Calculated properties

Crystal & Space group & Functional & Reflectance at 450 nm [%] & Reflectance at 550 nm [%] & Reflectance at 633 nm [%] & Reflectance at 650 nm [%] \\
\hline
In$_3$Ir$_2$Sr$_4$ & C2/m, monoclinic & r2SCAN & 44 & 48 & 54 & 55 \\
SnIr$_4$Ca$_2$Ge$_3$ & P$\bar{4}$m2, tetragonal & r2SCAN & 50 & 52 & 59 & 60 \\
InPd$_2$Hf$_2$ & P4/mbm, tetragonal & r2SCAN & 52 & 52 & 53 & 54 \\
Ir$_9$TiZr$_2$ & P4/mmm, tetragonal & r2SCAN & 60 & 54 & 50 & 50 \\
RuIn4 & Im-3m & r2SCAN & 56 & 56 & 50 & 48 \\
YCBr & C2/m, monoclinic & r2SCAN+rVV10 & 22 & 33 & 35 & 35 \\
Bi$_6$AuPt & R$\bar{3}$, rhombohedral & r2SCAN+rVV10 & 69 & 70 & 74 & 75 \\
Zr4ON & C2/c & r2SCAN & 51 & 52 & 53 & 53 \\
AuIrTi & Cmcm, orthorhombic & r2SCAN & 56 & 57 & 57 & 57 \\
Cr$_2$Ti & Fd$\bar{3}$m, cubic & r2SCAN & 61 & 65 & 69 & 69 \\
Ni$_6$SiB$_2$ & Immm, orthorhombic & r2SCAN & 52 & 57 & 59 & 59 \\
In$_4$MgCa & Immm, orthorhombic & r2SCAN & 73 & 70 & 68 & 68 \\